Relaxed structures from a DFT study of the gas-phase ligand exchange MoO2(acac)2 + AlCl3 → MoO2(acac)Cl + Al(acac)Cl2; acac: acetylacetonate

They can include metastable forms and fragments. Learned potentials proposed many of the starting structures.

A free molecule (5 C, 1 Cl, 7 H, 1 Mo and 4 O atoms, singlet), relaxed in ωB97X-D3(BJ):
18
pbc="F F F"
Mo 2.13 -0.955 0.828
C -0.108 0.255 -2.789
H -1.092 0.676 -3.032
H 0.684 0.922 -3.162
H 0.018 -0.715 -3.293
C 0.079 0.063 -1.31
O 1.193 -0.44 -0.963
C -0.927 0.425 -0.397
H -1.858 0.85 -0.768
C -0.752 0.242 0.971
C -1.817 0.611 1.961
H -2.1 -0.288 2.53
H -2.705 1.038 1.477
H -1.4 1.332 2.681
O 0.317 -0.253 1.489
Cl 2.5 -1.262 3.076
O 2.4 -2.497 0.266
O 3.438 -0.005 0.437

The products' complex (1 Al, 10 C, 3 Cl, 14 H, 1 Mo and 6 O atoms, singlet), relaxed in ωB97X-D3(BJ):
35
pbc="F F F"
Mo 2.235 -0.379 0.975
C -4.523 1.334 -0.544
H -5.228 2.089 -0.174
H -5.05 0.382 -0.709
H -4.112 1.651 -1.515
C -3.384 1.095 0.408
O -2.528 0.232 0.04
C -3.301 1.798 1.627
H -4.07 2.528 1.874
C -2.264 1.567 2.528
C -2.181 2.306 3.832
H -3.009 3.013 3.966
H -1.221 2.844 3.872
H -2.177 1.575 4.655
O -1.315 0.721 2.324
C 1.295 -3.582 -1.782
H 1.688 -4.408 -1.169
H 0.226 -3.48 -1.537
H 1.423 -3.806 -2.848
C 1.975 -2.309 -1.384
O 1.915 -2.04 -0.133
C 2.627 -1.491 -2.311
H 2.645 -1.783 -3.359
C 3.332 -0.355 -1.902
C 4.141 0.459 -2.867
H 5.169 0.553 -2.486
H 4.152 0.021 -3.874
H 3.713 1.473 -2.908
O 3.351 0.062 -0.69
O 0.728 -0.654 1.775
O 3.375 -1.035 1.969
Al -0.96 -0.327 0.887
Cl 0.263 0.519 -0.777
Cl -1.413 -2.417 0.773
Cl 2.486 1.844 1.465

The reactants' complex (1 Al, 10 C, 3 Cl, 14 H, 1 Mo and 6 O atoms, singlet), relaxed in ωB97X-D3(BJ):
35
pbc="F F F"
Mo -1.723 0.357 -0.106
C 0.716 -1.594 -3.247
H 0.039 -1.445 -4.102
H 1.23 -2.558 -3.345
H 1.451 -0.775 -3.265
C -0.082 -1.497 -1.977
O -0.706 -0.404 -1.801
C -0.128 -2.576 -1.07
H 0.457 -3.47 -1.278
C -0.983 -2.574 0.025
C -1.122 -3.741 0.949
H -0.823 -3.408 1.956
H -2.181 -4.035 1.006
H -0.509 -4.594 0.633
O -1.746 -1.569 0.319
C 0.173 4.004 -1.28
H -0.207 3.929 -2.311
H -0.533 4.628 -0.711
H 1.162 4.479 -1.279
C 0.212 2.639 -0.663
O -0.957 2.027 -0.698
C 1.346 2.112 -0.106
H 2.25 2.719 -0.11
C 1.375 0.85 0.579
C 2.601 0.447 1.343
H 2.704 -0.646 1.338
H 2.437 0.766 2.386
H 3.511 0.933 0.964
O 0.397 0.072 0.605
O -3.169 0.486 -0.893
O -2.082 0.79 1.549
Al -1.449 0.885 3.267
Cl 0.004 2.445 3.167
Cl -0.567 -1.014 3.654
Cl -3.098 1.331 4.501

The reactants' complex (1 Al, 10 C, 3 Cl, 14 H, 1 Mo and 6 O atoms, singlet), relaxed in ωB97X-V:
35
pbc="F F F"
Mo -1.706 0.354 -0.094
C 0.715 -1.584 -3.246
H 0.03 -1.439 -4.097
H 1.236 -2.545 -3.35
H 1.444 -0.758 -3.27
C -0.075 -1.494 -1.971
O -0.7 -0.402 -1.786
C -0.117 -2.576 -1.066
H 0.467 -3.471 -1.279
C -0.97 -2.575 0.032
C -1.111 -3.745 0.952
H -0.814 -3.416 1.963
H -2.172 -4.038 1.007
H -0.499 -4.599 0.634
O -1.73 -1.57 0.33
C 0.174 4.008 -1.285
H -0.218 3.936 -2.312
H -0.524 4.635 -0.707
H 1.166 4.48 -1.295
C 0.214 2.642 -0.67
O -0.955 2.033 -0.696
C 1.354 2.11 -0.122
H 2.263 2.712 -0.135
C 1.374 0.852 0.566
C 2.598 0.426 1.321
H 2.699 -0.669 1.283
H 2.431 0.71 2.376
H 3.51 0.922 0.96
O 0.38 0.088 0.602
O -3.149 0.481 -0.891
O -2.075 0.79 1.56
Al -1.477 0.898 3.292
Cl -0.018 2.46 3.203
Cl -0.596 -1.005 3.698
Cl -3.151 1.348 4.493
